{"formula": "clean (010) face of orthorhombic NiSi (Pnma, shortest axis b)", "case": "Si atom (bonded to 2 F, and to 2 Si of the surface) of intact adsorbed SiF2, coverage 0.89 × 10¹⁴ cm⁻²", "xc": "PBEsol ΔSCF on r2SCAN+rVV10 geometries", "remark": "its lab check passed, but had no case like this; the thin slab distorts; the surface is metastable, as it has a lower form; at best metastable, as a reacted form is lower", "Si 2p3/2 BE (vs. EF, one-point calibration to experiment) [eV]": 100.99, "Si 2p3/2 CLS relative to the substrate component [eV]": 1.23}
{"formula": "clean m-HfO2(001)", "case": "Si atom (in C4H13N2Si; bonded to H and 2 N, and to O of the surface) of reacted SiH(NMe2)3 (split into C4H13N2Si (on Hf and O) and C2H6N (on Hf)), coverage 0.95 × 10¹⁴ cm⁻²", "xc": "r2SCAN ΔSCF on r2SCAN+rVV10 geometries", "remark": "its lab check passed, but had no case like this; the surface is metastable, as it has a lower form; other products may be lower", "Si 2p3/2 binding energy (referenced to the vacuum level of the adsorbate-free surface, calibrated to one measured line) [eV]": 106.74}
{"formula": "Ru(0001), with a quarter layer of O in hcp hollows (2×2)", "case": "Si atom (bonded to 4 I, and to O of the surface) of intact adsorbed SiI4, coverage 0.99 per nm²", "xc": "r2SCAN ΔSCF on r2SCAN+rVV10 geometries", "remark": "its lab check passed, but had no case like this; at best metastable, as a reacted form is lower", "Si 2p3/2 BE (vs. EF, one-point calibration to experiment) [eV]": 101.32}
{"formula": "amorphous SiO2 with 2.1 OSiMe3 and 2.1 OH per nm²", "case": "surface Si atom (bonded to O and 2 C, and to C of the adsorbate; 1.8 Å below the adsorbate-free surface's top heavy atom) beside reacted CO (turned into C2H3O (with CH3 from the slab, on Si)), coverage 0.69 per nm²", "xc": "r2SCAN ΔSCF on r2SCAN+rVV10 geometries", "remark": "its lab check passed, but had no case like this; one small patch, and a learned potential made the glass; the surface is metastable, as it has a lower form; other products may be lower", "Si 2p3/2 binding energy (referenced to the vacuum level of the adsorbate-free surface, calibrated to one measured line) [eV]": 105.83, "Si 2p3/2 CLS relative to the substrate component [eV]": -2.55, "Si 2p3/2 core-level shift excluding final-state screening, relative to the same line of the substrate [eV]": -2.11, "Si 2p3/2 final-state shift vs. the substrate line [eV]": -0.44}
{"formula": "Ir(111)-(2×2)-O (θ = 1/4, fcc sites)", "case": "Si atom (bonded to F and 3 C) of intact adsorbed SiMe3F, coverage 0.98 × 10¹⁴ cm⁻²", "xc": "RPBE ΔSCF on r2SCAN+rVV10 geometries", "remark": "its lab check passed, but had no case like this; the hole is probably overscreened in this small cell", "Si 2p3/2 BE (vs. EF, one-point calibration to experiment) [eV]": 101.10}
{"formula": "pristine (001) facet of C54-type TiSi2", "case": "surface Si atom (bonded to 2 Si and 4 Ti, and to Ru of the adsorbate; level with the adsorbate-free surface's top heavy atom) beside intact adsorbed RuCp2, coverage 0.64 × 10¹⁴ cm⁻²", "xc": "PBEsol ΔSCF on r2SCAN+rVV10 geometries", "remark": "its lab check passed, but had no case like this; the thin slab distorts; the surface is metastable, as it has a lower form; partly dissociated, with a bond stretched by over 18%; a bond of the surface opens", "Si 2p3/2 BE (vs. EF, one-point calibration to experiment) [eV]": 99.20, "Si 2p3/2 CLS relative to the substrate component [eV]": 0.05}
{"formula": "TiN(111) with a mixed O/OH termination (O:OH = 2:1) filling all sites of the next N layer", "case": "Si atom (in Cl5Si2; bonded to 3 Cl and Si) of the adsorbed product of the step O-H* + Si2Cl6 → O-Si(SiCl3)Cl2* + HCl (SiCl3 = trichlorosilyl), coverage 1.08 × 10¹⁴ cm⁻²", "xc": "PBEsol ΔSCF on r2SCAN+rVV10 geometries", "remark": "its lab check passed, but had no case like this; an idealized termination; the product may have lower forms", "Si 2p3/2 BE (vs. EF, one-point calibration to experiment) [eV]": 102.96}
{"formula": "Si(100)-(2×1), with one OH and one H on each dimer, and every OH on the same side of the row", "case": "surface Si atom (bonded to O and 2 Si, and to O of the adsorbate; 1.4 Å below the adsorbate-free surface's top heavy atom) beside reacted SOCl2 (split into Cl2S (with no bond to the surface) and O (on Si)), coverage 0.85 per nm²", "xc": "HSE06 ΔSCF on r2SCAN+rVV10 geometries", "remark": "its lab check passed, but had no case like this; the surface is metastable, as it has a lower form; other products may be lower", "Si 2p3/2 binding energy (referenced to the vacuum level of the adsorbate-free surface, calibrated to one measured line) [eV]": 105.34, "Si 2p3/2 CLS relative to the substrate component [eV]": 1.66}
{"formula": "β-Si3N4 (0001) surface without adsorbates", "case": "surface Si atom (bonded to 3 N, and to F of the adsorbate; 0.4 Å below the adsorbate-free surface's top heavy atom) beside intact adsorbed octafluorocyclobutane, coverage 0.67 × 10¹⁴ cm⁻²", "xc": "PBEsol ΔSCF on r2SCAN+rVV10 geometries", "remark": "its lab check passed, but had no case like this; the surface is metastable, as it has a lower form; at best metastable, as a reacted form is lower", "Si 2p3/2 binding energy (referenced to the vacuum level of the adsorbate-free surface, calibrated to one measured line) [eV]": 107.44, "Si 2p3/2 CLS relative to the substrate component [eV]": 0.71}
{"formula": "fluorinated wurtzite ZnO(0001), with 5.6 bridging F per nm²", "case": "Si atom (in C3H9Si; bonded to 3 C, and to F of the surface) of reacted SiMe3Cl (split into C3H9FSi (with F from the slab, with no bond to the surface) and Cl (on Zn)), coverage 0.92 × 10¹⁴ cm⁻²", "xc": "HSE06 ΔSCF on r2SCAN+rVV10 geometries", "remark": "its lab check passed, but had no case like this; the slab has an unscreened polarization field; the slab's own field lowers the top's lines by roughly 0.2 eV against the substrate's; other products may be lower", "Si 2p3/2 binding energy (referenced to the vacuum level of the adsorbate-free surface, calibrated to one measured line) [eV]": 107.16}
{"formula": "bare GaN(10-10) surface", "case": "Si atom (bonded to 3 H and N) of intact adsorbed SiH3(NiPr2), coverage 1.01 × 10¹⁴ cm⁻²", "xc": "r2SCAN ΔSCF on r2SCAN+rVV10 geometries", "remark": "its lab check passed, but had no case like this; at best metastable, as a reacted form is lower", "Si 2p3/2 binding energy (referenced to the vacuum level of the adsorbate-free surface, calibrated to one measured line) [eV]": 106.66}
{"formula": "Si0.5Ge0.5(100), with OH on each dimer's Si and H on its Ge, on alternate sides of the row", "case": "Si atom (in SiH3; bonded to 3 H, and to O of the surface) of reacted Si2H6 (split into SiH3 (on Si) and H4OSi (with OH from the slab, with no bond to the surface)), coverage 0.82 per nm²", "xc": "r2SCAN ΔSCF on r2SCAN+rVV10 geometries", "remark": "its lab check passed, but had no case like this; one random arrangement of the alloy; other products may be lower", "Si 2p3/2 binding energy (referenced to the vacuum level of the adsorbate-free surface, calibrated to one measured line) [eV]": 106.53, "Si 2p3/2 CLS relative to the substrate component [eV]": 2.89, "Si 2p3/2 core-level shift excluding final-state screening, relative to the same line of the substrate [eV]": 0.34, "Si 2p3/2 final-state shift vs. the substrate line [eV]": 2.55}
{"formula": "clean m-ZrO2(-111)", "case": "Si atom (bonded to H and 3 Cl, and to O of the surface) of intact adsorbed SiHCl3, coverage 0.75 × 10¹⁴ cm⁻²", "xc": "PBEsol ΔSCF on r2SCAN+rVV10 geometries", "remark": "its lab check passed, but had no case like this; at best metastable, as a reacted form is lower", "Si 2p3/2 binding energy (referenced to the vacuum level of the adsorbate-free surface, calibrated to one measured line) [eV]": 107.81}
{"formula": "fluorinated anatase TiO2(101), with 5.2 terminal F and 5.2 bridging F per nm²", "case": "Si atom (in H2ISi; bonded to 2 H and I, and to F of the surface) of reacted SiH2I2 (split into FH2ISi (with F from the slab, with no bond to the surface) and I (on Ti)), coverage 0.86 per nm²", "xc": "PBEsol ΔSCF on r2SCAN+rVV10 geometries", "remark": "its lab check passed, but had no case like this; other products may be lower", "Si 2p3/2 binding energy (referenced to the vacuum level of the adsorbate-free surface, calibrated to one measured line) [eV]": 107.93}
{"formula": "pristine Al(111)", "case": "Si atom (in SiH3; bonded to 3 H, and to Al of the surface) of the adsorbed product of the step SiH3(NiPr2) → SiH3* + NiPr2*, coverage 0.91 × 10¹⁴ cm⁻²", "xc": "RPBE ΔSCF on r2SCAN+rVV10 geometries", "remark": "its lab check passed, but had no case like this; the product may have lower forms", "Si 2p3/2 BE (vs. EF, one-point calibration to experiment) [eV]": 99.44}
{"formula": "zinc-blende ZnS(110) surface with one H2S for every top-layer Zn, a third of them dissociated into SH and H", "case": "Si atom (in SiH3; bonded to 3 H, and to S of the surface) of the adsorbed product of the step S-H* + SiH3(NiPr2) → S-SiH3* + HNiPr2, coverage 0.82 × 10¹⁴ cm⁻²", "xc": "PBEsol ΔSCF on r2SCAN+rVV10 geometries", "remark": "its lab check passed, but had no case like this; the surface is metastable, as it has a lower form; the product may have lower forms", "Si 2p3/2 binding energy (referenced to the vacuum level of the adsorbate-free surface, calibrated to one measured line) [eV]": 105.41}